α-cristobalite SiO2(101) with 4.9 Q3 silanols (single Si-OH) per nm², reaction O-H* + WF6 → O-WF5* + HF (first ligand exchange), surface supercell of 1.63 nm²
functional: HSE06-D3(BJ)//r2SCAN+rVV10
remark: r2SCAN+rVV10 missed its lab check on barriers
activation barrier (from the adsorbed state): 0.83 eV
transition-state energy (relative to the separated reactants): 0.43 eV
reverse barrier (from the adsorbed products): 0.80 eV
overall barrier (largest rise from any state to a later one, desorption included): 0.83 eV

otherwise hydrogen-covered silicon (001)-(2×1) surface with SB steps in the rebonded configuration, reaction SiHCl3(g) → SiHCl2* + Cl* (dissociative adsorption) at two neighbouring rebonded atoms at a step's foot (bare Si and bare Si), surface supercell of 4.73 nm²
functional: RPBE//r2SCAN+rVV10
remark: r2SCAN+rVV10 missed its lab check on barriers; a barrierless path may exist; a lower path may exist
activation barrier (from the adsorbed state): 0.20 eV
transition-state energy (relative to the separated reactants): 0.45 eV
reverse barrier: 2.27 eV
overall barrier (largest rise from any state to a later one): 0.45 eV